Calculated properties

* GaTa4Se8 (F-43m), (001) surface, 10.3 Å film: r2SCAN meta-GGA workfunction 4.56 eV
* ZrTiSi2 (P21/m), (010) surface, 3.7 Å film: DFT (PBE) workfunction 3.99 eV
* Ca2FeO3Cl (P4/nmm), sheet, 1 layer: r²SCAN+rVV10 workfunction 4.48 eV
* MoNb2Si6(001) (C222, No. 21), 6.5 Å thick film: DFT (PBEsol) workfunction 4.01 eV
* Ge2IrNiRu2(001) (P-4m2, No. 115), 12.5 Å thick film: DFT (PBE) workfunction 4.55 eV
* S2Se2VW, 2D slab: revPBE (remark: doubtful) workfunction 5.63 eV
* Se4SnV (P2/m, No. 10), 2D slab, 2-layer-thick film: PBE+D3(BJ) workfunction 5.43 eV
* MgCo2 (P63/mmc), (10-10) surface, 12.3 Å film: r2SCAN meta-GGA workfunction 3.75 eV
* pyrite-type MgTe2 (Pa-3), (111) surface, 4.1 Å film: DFT (PBE) workfunction 4.73 eV
* TiN (titanium nitride), (110) surface plane, 7.5 Å thick film: DFT (PBEsol) workfunction 2.88 eV; vs lab value: TiN (Fm-3m): work function 3.75 eV
* 2H-silver cobalt oxide(11-20) (P63/mmc, No. 194), 5.7 Å thick film: DFT-LDA workfunction 4.67 eV
* NiPtZn2(110) (Pmmm, No. 47), 10.7 Å thick film: optB88-vdW workfunction 5.13 eV
* Zn2NCl (P3m1), sheet, 2 layers: PBEsol+D3 (remark: doubtful) workfunction 3.67 eV
* half-Heusler CuMgSn(110), 4.4 Å thick film: DFT (PBEsol) workfunction 4.18 eV
* In2NSb(11-20) (R3m, No. 160), 5.8 Å thick film: DFT (PBEsol) workfunction 4.46 eV
* Cd (cadmium) (I4/mmm, No. 139), (001) surface plane, 10.1 Å thick film: r2SCAN meta-GGA workfunction 3.91 eV; vs lab value: Cd (A3, P63/mmc): work function 4.1 eV
* Ta2NbP3, (10-10) film, about 10 Å thick ({11-20} on the underlying hexagonal axes), with W for the outermost Ta: DFT-LDA workfunction 4.57 eV
* Ge2MoSi2Ta, (100)-oriented slab, ~8 Å thick, indexed on the ordered crystal's axes: SCAN workfunction 4.34 eV
* Pt3Sc, (111)-oriented slab, thickness of about 9 Å, with substitution of the outermost Sc by La: DFT (PBEsol) workfunction 3.15 eV
* NiPtSi2(010) (Pmc21, No. 26), 5.9 Å thick film: DFT (PBE) workfunction 4.74 eV
* η-AuSn4(001) (Ccce, No. 68), 13.3 Å thick film: DFT-LDA workfunction 4.49 eV
* C54 TiGe2 (Fddd), (100) surface, 7.5 Å film: PBE+rVV10L workfunction 4.08 eV
* Pt, (001) film, about 10 Å thick, with Cu for the outermost Pt: DFT (PBE) workfunction 4.34 eV
* ReS4W (C2/m, No. 12), 2D slab, 1 monolayer: rev-vdW-DF2 workfunction 4.62 eV